When Ag2AlGeTe4 (Pmn2_1) is calculated with HSE06, the calculated Eg is 0.00 eV.
We ran HSE06 on Ba2AgBiO6 (Fm-3m) and found that its calculated Eg is 0.00 eV.
When Rb2PbCeO4 (P2/m) is calculated with r2SCAN, the calculated Eg is 1.52 eV.
We ran HSE06 on Nb5S8 (C2/m) and found that its calculated Eg is 0.00 eV.
When FrCo(SO4)2 (P-1) is calculated with HSE06, the calculated Eg is 2.70 eV.
We ran HSE06 on Ba4Ni3C5 (C2/m) and found that its calculated Eg is 0.00 eV.
We ran r2SCAN on Zr2FePt3Si4 (P-4m2) and found that its calculated Eg is 0.00 eV.
When La4AgGeN (Cmcm) is calculated with r2SCAN, the calculated Eg is 0.00 eV.